Computed values

DFT-r2SCAN gives AgZrO₃ in I4/mmm a mean atomic volume of 12 Å^3/atom.